First-principles data

When B2H6 on hydroxylated wz-ZnO(10-10) (3.0 terminal OH, 3.0 bridging OH, 3.0 H2O per nm²) (coverage 0.75 per nm², intact) is calculated with r²SCAN+rVV10 (remark: at best metastable, as a reacted form is lower in r2SCAN+rVV10), the closest-contact distance between adsorbate H and surface Zn atoms not bonded to each other is 3.03 Å and the largest change in d(B–H) from the free to the adsorbed molecule is 0.006 Å.

When an isolated neutral C–Y atom pair (lowest electronic state found) is calculated with scalar-relativistic r²SCAN, the HOMO eigenvalue at an interatomic distance of 0.125 Å is -4.37 eV, the HOMO eigenvalue at an interatomic distance of 0.15 Å is -4.38 eV, the HOMO eigenvalue at an interatomic distance of 0.2 Å is -4.43 eV, the HOMO eigenvalue at an interatomic distance of 0.25 Å is -4.33 eV, the HOMO eigenvalue at an interatomic distance of 0.3 Å is -4.17 eV and the HOMO eigenvalue at an interatomic distance of 0.35 Å is -4.00 eV.

When N_O in amorphous In-Zn oxide (In:Zn = 2:1) (at an O site originally bonded to Zn at 2.07 Å, Zn at 2.10 Å, In at 2.17 Å, In at 2.32 Å) is calculated with r²SCAN (remark: a learned potential made the glass; not checked against measurements, and a related check on crystals missed; a single hole may be bound too weakly; one site in one model; in a larger cell the conduction band may take its electrons), the effective electron correlation energy (U) is 0.44 eV.

When interstitial N at the coincidence interface of tetragonal WSi2(110) with Ta-terminated WC-type TaN(0001) (one solute atom per 0.71 nm², matched at 4:9 surface cells, rotated by 0.2°, TaN strained by 3.1% and 2.3%) is calculated with r²SCAN (remark: not checked against measurements; an idealized interface, with no sites tried inside the TaN; the host has moments that may be an artifact; the conductor would break within itself first), the E_seg,FS (interstitial site in bulk WSi2, solute on the TaN fracture surface, negative if favourable) is -6.35 eV.